Simulation summary

When 24R-silicon carbide (4 GPa) is calculated with r2SCAN, the electron effective mass is 0.46 m_e. As measured, SiC (alpha, wurtzite, P63mc) at ambient pressure has an electron mass of 0.6 m_e (300 K).

When Mg2Cd2Se3Te [Cm, No. 8] is calculated with PBE, the electron effective mass is 0.13 m_e.

We ran revPBE on Zr3SiO8 [Immm, No. 71] and found that its electron effective mass is 1.05 m_e.

When PbCO3 (lead carbonate) [Pnma, No. 62] is calculated with PBE, the electron effective mass is 0.85 m_e.

We ran rev-vdW-DF2 on PbCdTe2 [Cm, No. 8] (remark: doubtful) and found that its electron effective mass is 0.48 m_e.

We ran PW91 on GeC2O6 [C222] and found that its electron effective mass is 0.77 m_e.

We ran r2SCAN on ZnN2H4Se [P21, No. 4] and found that its electron effective mass is 0.48 m_e.

When La2LuAl3O9 [Cmmm, No. 65] (3 GPa) is calculated with r2SCAN, the electron effective mass is 0.52 m_e.

We ran PBE+D3(BJ) on InAl3N4 [Cm] (-1% uniaxial strain along [001]) and found that its electron effective mass is 0.25 m_e.

When a two-dimensional (2D) nanosheet of HfZrP2F2 is calculated with PBEsol (remark: doubtful), the electron effective mass is 0.47 m_e.

We ran BLYP on Hf4Sn2SiGeO16 [Pmmm, No. 47] (+1% [010] uniaxial strain) and found that its electron effective mass is 0.36 m_e.

We ran r2SCAN on Mg2CdZn3O6 [Cm, No. 8] (-2.25% [001] uniaxial strain) and found that its electron effective mass is 0.25 m_e.